Computed values

When GeIn4STe6 (space group P-3m1) is calculated with DFT (r2SCAN), the D(E) averaged from about 0.4 eV below to about 0.4 eV above EF is 0.243 states/eV per atom.
We ran DFT (LDA) on Mg2Ge2P3As (space group Amm2) (ordering with P1 symmetry, 50% of pairs unlike) and found that its D(E) averaged from about 0.4 eV below to about 0.4 eV above EF is 0.224 states/eV per atom.
We ran hybrid DFT (HSE06) on Sr2CaMgCu4Sb4 (space group C2/m) (under biaxial strain of -1% in the (001) plane) and found that its D(E) averaged from about 0.4 eV below to about 0.4 eV above EF is 0.054 states/eV per atom.
We ran hybrid DFT (HSE06) on Ba3Mg6Pt3Ag2Au (space group Fmm2) ((010) in-plane biaxial strain of +3%, no out-of-plane cell relaxation) (remark: doubtful: the average over energy may be far from the value at the Fermi level itself, and can even change the other way) and found that its D(E) averaged from about 0.4 eV below to about 0.4 eV above EF is 0.378 states/eV per atom.
We ran PBEsol+SOC on Fe2Pt3Ni7 (space group C2/m) and found that its D(E) averaged from about 0.4 eV below to about 0.4 eV above EF is 1.157 states/eV per atom, its max. atomic spin moment ms is 2.942 Bohr magnetons and its largest orbital moment magnitude on any atom is 0.086 Bohr magnetons.
We ran rVV10 on Nb2MoReSe8 (space group P3m1) (-3% biaxial strain in the (0001) plane, other dimensions held) and found that its D(E) averaged from about 0.4 eV below to about 0.4 eV above EF is 0.611 states/eV per atom, its E_strained − E_unstrained is 22.59 meV per atom and its mean in-plane stress σ∥ (positive = tensile) is -5.351 GPa.
We ran DFT-PBEsol on NiAg2Cu2Ir2 (space group P1) (Cm order with 82% unlike pairs) and found that its D(E) averaged from about 0.4 eV below to about 0.4 eV above EF is 1.126 states/eV per atom.
When Nb4Mo8IrRh3 (space group Cm) (-3% biaxial strain in the (001) plane) is calculated with DFT-PBEsol, the D(E) averaged from about 0.4 eV below to about 0.4 eV above EF is 1.041 states/eV per atom, the E_strained − E_unstrained is 50.32 meV per atom and the mean in-plane stress σ∥ (positive = tensile) is -18.10 GPa.
When UOsGa5 (space group P4/mmm) (under biaxial strain of +2% in the (100) plane) is calculated with DFT-PBEsol, the D(E) averaged from about 0.4 eV below to about 0.4 eV above EF is 0.831 states/eV per atom, the max. atomic spin moment ms is 1.700 Bohr magnetons, the E_strained − E_unstrained is 10.87 meV per atom and the mean in-plane stress σ∥ (positive = tensile) is 4.699 GPa.
We ran DFT (r2SCAN) on TaPt6Pb (space group Cmmm) (P4/mmm-ordered) and found that its D(E) averaged from about 0.4 eV below to about 0.4 eV above EF is 0.510 states/eV per atom.
We ran HISS on Ca4Ni4Si3Ge (space group R3) (+4.5% biaxial strain in the (0001) plane) and found that its D(E) averaged from about 0.4 eV below to about 0.4 eV above EF is 0.243 states/eV per atom, its E_strained − E_unstrained is 30.44 meV per atom and its mean in-plane stress σ∥ (positive = tensile) is 5.267 GPa.
When Mn4Co8ZnIn3 (space group Pm-3m) (under biaxial strain of +0.5% in the (110) plane) is calculated with DFT (r2SCAN), the D(E) averaged from about 0.4 eV below to about 0.4 eV above EF is 0.903 states/eV per atom, the spin polarization around the Fermi energy is -46.90 % and the max. atomic spin moment ms is 3.611 Bohr magnetons.
When Y5Zr3N8 (space group R-3m) is calculated with BLYP, the D(E) averaged from about 0.4 eV below to about 0.4 eV above EF is 0.218 states/eV per atom.
We ran HISS on NpAlGa (space group P6/mmm) (under biaxial strain of +2.4% in the (0001) plane) (remark: doubtful: the cells may be in different spin or electronic states, so their differences needn't come from the stated change) and found that its D(E) averaged from about 0.4 eV below to about 0.4 eV above EF is 0.438 states/eV per atom, its spin polarization around the Fermi energy is 12.31 % and its max. atomic spin moment ms is 3.913 Bohr magnetons.
We ran DFT-PBEsol on K3NiO2 (space group P42/mnm) and found that its D(E) averaged from about 0.4 eV below to about 0.4 eV above EF is 0.470 states/eV per atom, its spin polarization around the Fermi energy is -98.35 % and its max. atomic spin moment ms is 0.744 Bohr magnetons.
When SrCu2O3 (space group Pmmn) (-2% [001] uniaxial strain) is calculated with DFT (r2SCAN), the D(E) averaged from about 0.4 eV below to about 0.4 eV above EF is 0.294 states/eV per atom.
When InCuO (space group Cmme) (at a pressure of 2.5 GPa) is calculated with DFT (LDA) (remark: doubtful: the average over energy may be far from the value at the Fermi level itself, and can even change the other way), the D(E) averaged from about 0.4 eV below to about 0.4 eV above EF is 0.221 states/eV per atom.
When Pd5Ag2Cu2Sn3 (space group Imm2) is calculated with DFT-PBEsol, the D(E) averaged from about 0.4 eV below to about 0.4 eV above EF is 0.385 states/eV per atom.
We ran DFT (LDA) on Au8Ag3 (space group C2/m) (-1.5% biaxial strain in the (001) plane) and found that its D(E) averaged from about 0.4 eV below to about 0.4 eV above EF is 0.275 states/eV per atom.
When NbW3Se6Te2 (space group P3m1) is calculated with HSE06+D3(BJ), the D(E) averaged from about 0.4 eV below to about 0.4 eV above EF is 0.203 states/eV per atom.
We ran DFT (LDA) on Co3Al2Si (space group P4/mmm) (FM) and found that its D(E) averaged from about 0.4 eV below to about 0.4 eV above EF is 0.613 states/eV per atom, its spin polarization around the Fermi energy is 3.32 % and its max. atomic spin moment ms is 0.332 Bohr magnetons.
We ran hybrid DFT (HSE06) on CaMnRuSi2 (space group I-4m2) (up-up-down spin configuration) and found that its D(E) averaged from about 0.4 eV below to about 0.4 eV above EF is 0.365 states/eV per atom, its spin polarization around the Fermi energy is -1.07 % and its max. atomic spin moment ms is 3.464 Bohr magnetons.
When FeNiCo16 (space group C2/m) is calculated with DFT (r2SCAN), the D(E) averaged from about 0.4 eV below to about 0.4 eV above EF is 0.782 states/eV per atom, the spin polarization around the Fermi energy is -68.04 % and the max. atomic spin moment ms is 2.942 Bohr magnetons.
We ran rev-vdW-DF2 on TiSn3S4Se4 (space group Pm) (+3% [010] uniaxial strain) and found that its D(E) averaged from about 0.4 eV below to about 0.4 eV above EF is 0.327 states/eV per atom, its E_strained − E_unstrained is 5.367 meV per atom and its tension-positive uniaxial stress is 2.218 GPa.